## CoNiTe2 [P-3m1], +2% uniaxial strain along [0001]
WC results
electronic DOS in a window of about ±0.2 eV centered on the Fermi energy: 0.807 states/eV per atom
average Fermi velocity: 3.265 10⁵ m/s

## VCl2 [C2/m]
HSE06 hybrid DFT results
calculated band gap: 4.13 eV

## BaSrF2Cl2 [Imma], +0.75% uniaxial strain along [001]
HSE06@PBE results
calculated band gap: 7.09 eV

## TiAl3 [P4/mmm]
r2SCAN meta-GGA results
electronic DOS in a window of about ±0.2 eV centered on the Fermi energy: 0.732 states/eV per atom
average Fermi velocity: 4.252 10⁵ m/s

## LuTaO4 [P-4m2], at 1.5 GPa
GW (G0W0 from PBE) results
remark: doubtful: the step to a band edge, which was taken from another method's bands, may not hold here
calculated band gap: 2.25 eV

## Pt3Cd3Ge2 [Pmm2]
DFT (PBE) results
atomic volume: 18.9 Å3/atom

## Pb2SSe [R-3m]
DFT-LDA results
wavenumber of the lowest-lying optical phonon at the Brillouin zone centre (negative if imaginary): 59.47 cm⁻¹

## BaSrZrTiO6 [Pmm2], +3% biaxial strain in the (001) plane
r2SCAN meta-GGA results
remark: doubtful
me*: 1.62 m_0